First-principles data

Task: estimate the HSE12 result for the (110) face of BaCd2 [Imma, orthorhombic] (8.8 Å thick).
Answer: work function 2.8 eV

Q: What does DFT (PBEsol) give for the (001) face of PdAg2 [Pnma, orthorhombic] (9.1 Å thick) (remark: doubtful)?
A: The work function is 4.7 eV.

Task: estimate the DFT (PBEsol) result for a neutral Li interstitial in anti-CdCl2-type Cs2O [R-3m] (36-atom cell).
Answer: largest shift of a host atom 0.971 Å

Q: What does HSE12s give for the (110) face of Hf2ZrCo3 [P4/mmm, tetragonal] (8.8 Å thick) (remark: doubtful)?
A: The work function is 4.0 eV.

Task: estimate the PET-OMat-S (machine-learned potential) result for Ga4PAs2Sb [I-4, tetragonal].
Answer: formation energy -0.3 eV per atom

Task: estimate the hybrid DFT (HSE06) result for In substituting for Ge (6-fold site) in SrGe2O5 [C2/c] (1 in 8).
Answer: calculated widest gap near the Fermi level 3.383 eV, calculated gap between filled and empty levels 0.232 eV, net spin moment of the cell 1 μB and largest spin moment on one atom 0.323 μB

Task: estimate the DFT (r2SCAN) result for NbAg2 [P6/mmm, hexagonal].
Answer: volume 17 Å³ per atom

Task: estimate the hybrid DFT (HSE06) result for substitutional osmium on the iron site (Os_Fe) in Hf4FePt [P4/mcc, tetragonal] (1 of 4 replaced).
Answer: density of states within about 0.4 eV of the Fermi level 0.668 states/eV per atom

Task: estimate the DFT (PBEsol) result for the (101) face of CaLaCo4P4 [P4/mmm, tetragonal] (14.2 Å thick).
Answer: magnetic moment 0.1 μB per atom

Q: What does DFT (PBEsol) give for ScURe4 [P6_3mc, hexagonal]?
A: The formation energy is 0.0 eV per atom.

Q: What does DFT (PBEsol) give for BaSrRhGe [R3m, rhombohedral]?
A: The lowest optical phonon at the zone centre (negative if imaginary) is 58.10 cm⁻¹.

Task: estimate the DFT (r2SCAN) result for a neutral hydrogen interstitial defect (H_i) in SnGe3Si6 [I-4m2, tetragonal] (30-atom cell, μi = μi(pure element)).
Answer: formation energy 1.6 eV